{"compound": "adsorbate-free Ru(0001)", "system": "Ru atom (bonded to 10 C) of intact adsorbed Ru(EtCp)2, at a coverage of 0.99/nm²", "method": "RPBE ΔSCF on r2SCAN+rVV10 geometries", "remark": "its lab check passed, but had no case like this; at best metastable, as a reacted form is lower; a charge-transfer final state, so the main line may lie higher; less sure for a transition metal in a compound", "binding energy of the Ru 3d5/2 photoemission line (zero at the Fermi level, calibrated using one measured line) [eV]": 280.33, "Ru 3d5/2 CLS relative to the substrate component [eV]": 0.33}